DFT results

Cs₂CeBr₆ [P3̄m1, trigonal], lattice parameters set to Cs₂CeCl₆ values by DFT (r2SCAN) => calculated band gap 1.38 eV
ordered In₀.₆₂₅Ga₀.₃₇₅Te [Pm, monoclinic], under biaxial strain of +1.5% in the (001) plane by hybrid DFT (HSE06) => calculated band gap 0.00 eV